DFT results

According to ωB97X-D3(BJ), gaseous Hf(OMe)4(PMe3) (name: tetramethoxo(trimethylphosphine)hafnium) has a largest O–Hf–P bond angle of 171 °.